Simulation summary

r2SCAN+rVV10 run on GdCsTeS [P6̄m2] finished: valence-band separation Ev1 − Ev2 within the VBM spin channel = 0.00 eV
DFT (r2SCAN) run on lithium scandium plutonium oxide (Li₂ScPuO₆) [R3] finished: valence-band separation Ev1 − Ev2 within the VBM spin channel = 0.01 eV
DFT (r2SCAN) run on barium plutonium rhenium nitride (Ba₃PuRe₂N₈) [P3̄m1] finished: valence-band separation Ev1 − Ev2 within the VBM spin channel = 0.03 eV
DFT (r2SCAN) run on strontium copper oxide (SrCu₃O₄) [Pm3̄n] finished: valence-band separation Ev1 − Ev2 within the VBM spin channel = 0.08 eV